Simulation summary

compound	case	functional	remark	average magnitude of the ⁷¹Ga quadrupole coupling constant C_Q over all Ga atoms [MHz]	average magnitude of C_Q(⁷¹Ga) for the 18 Ga atoms bonded to 4 O [MHz]	average magnitude of C_Q(⁷¹Ga) for the 6 Ga atoms bonded to 5 O [MHz]
amorphous InGaZnO4 (cooled at 270 K/ps)	24 Ga atoms, defect-free, quenched sample 3	HSE06 on r²SCAN geometries	such values missed their lab check; a learned potential made the glass	17.1	17.2	16.8